{"compound": "Y3AlO6", "space_group": "Cmc21", "system": "substitutional Mg impurity at the Al site", "method": "r2SCAN with HSE06 band edges", "remark": "further charges may be stable", "zero-phonon line energy E_ZPL for capture of an electron by the defect with charge 0 [eV]": 4.98, "lattice relaxation energy for electron capture by the 0 charge state [eV]": 1.59, "average vibrational quantum for electron capture by a centre of charge 0 [meV]": 54, "lower-bound estimate of the Huang–Rhys parameter S for electron trapping in charge state 0": 29.3, "classical CC-diagram barrier to nonradiative electron trapping by a defect of charge 0 [eV]": 1.81, "PL peak position for radiative electron capture by the 0 charge state [eV]": 3.39}
{"compound": "CrVO4-type indium(III) phosphate", "space_group": "Cmcm", "system": "O vacancy, 8f position, fractional coordinates 0, 0.25, 0.06, synthesis conditions most favouring the defect", "method": "r2SCAN with HSE06 band edges", "remark": "further charges may be stable", "energy of defect formation with the Fermi level at the gap centre [eV]": 1.06}
{"compound": "MgMnRh4Ga2(101) surface", "space_group": "P4/mmm", "system": "outermost layer 2 Rh, subsurface 2 Ga", "method": "r2SCAN", "E_vac − E_F [eV]": 4.6}
{"compound": "CaPdPt2O6(131) surface", "space_group": "Cmmm", "system": "outermost layer O, subsurface PdPt, from the bulk band edges", "method": "HSE06", "ionization potential [eV]": 5.3}
{"compound": "Sr2Al6O11", "space_group": "Pnnm", "system": "Sr vacancy (V_Sr) diffusion, ion charge: 2, path: the easiest", "method": "r2SCAN on a learned potential's paths", "barrier height for migration [eV]": 2.12}
{"compound": "MnGaGe", "space_group": "P4/nmm", "system": "dilute substitutional B impurity at the Ge site", "method": "r2SCAN", "ΔH_sol at saturation [eV]": 2.09, "volume change of the host lattice [Å³ per solute atom]": -12.1}
{"compound": "CoPd2Pt(101) surface", "space_group": "P4mm", "system": "outermost layer Co, subsurface Pt", "method": "r2SCAN", "E_vac − E_F [eV]": 4.8}
{"compound": "SrZrF6", "space_group": "Cmme", "system": "interstitial H", "method": "r2SCAN with HSE06 band edges", "(+/−) transition level above the valence band [eV]": 6.17, "(+/−) transition level below the conduction band [eV]": 2.55}